Simulation summary

## La2Rh4Ge3Sb in P-4m2
DFT (r2SCAN) results
electrons per atom (filled shells, Ge 4s): 1.4
band centre from the Fermi level (filled shells, Ge 4s): -9.11 eV
electrons per atom (filled shells, Ge 4p): 2.7
band centre from the Fermi level (filled shells, Ge 4p): -3.42 eV
electrons per atom (filled shells, Sb 5s): 1.4
band centre from the Fermi level (filled shells, Sb 5s): -10.35 eV

## monoclinic NaAgBiCl5 in C2/c
r2SCAN+rVV10 results
electrons per atom (filled shells, Ag 4d): 9.9
band centre from the valence band top (filled shells, Ag 4d): -1.48 eV
electrons per atom (filled shells, Bi 6s): 2.0
band centre from the valence band top (filled shells, Bi 6s): -9.31 eV
electrons per atom (filled shells, Bi 6p): 1.8
electrons per atom (filled shells, Cl 3p): 5.5

## monoclinic Pd8Cu3 in C2/m
DFT (r2SCAN) results
electrons per atom (filled shells, Pd 4d): 9.3
band centre from the Fermi level (filled shells, Pd 4d): -2.61 eV
electrons per atom (filled shells, Cu 3d): 9.8
band centre from the Fermi level (filled shells, Cu 3d): -2.00 eV

## Ac3Cu2RuO9 in C2/m
r2SCAN+U results
electrons per atom (filled shells, Cu 3d): 9.2
band centre from the Fermi level (filled shells, Cu 3d): -4.44 eV
electrons per atom (filled shells, Ac 6d): 1.0
band centre from the Fermi level (filled shells, Ac 6d): -4.28 eV
electrons per atom (filled shells, Ac 5f): 0.4
band centre from the Fermi level (filled shells, Ac 5f): -3.97 eV

## monoclinic La3Ru3Zn in P2_1/m
DFT (r2SCAN) results
electrons per atom (filled shells, Zn 3d): 9.9
band centre from the Fermi level (filled shells, Zn 3d): -7.10 eV

## tetragonal Ru2MnGa in P4/mmm
DFT (r2SCAN) results
electrons per atom (filled shells, Ga 4p): 2.2
band centre from the Fermi level (filled shells, Ga 4p): -3.99 eV

## orthorhombic Pr2Co3Ge5 in Ibam
DFT (r2SCAN) results
electrons per atom (filled shells, Ge 4p): 2.8
band centre from the Fermi level (filled shells, Ge 4p): -3.26 eV

## hexagonal Zr6CrSn2 in P-62m
DFT (r2SCAN) results
electrons per atom (filled shells, Sn 5p): 3.1
band centre from the Fermi level (filled shells, Sn 5p): -2.60 eV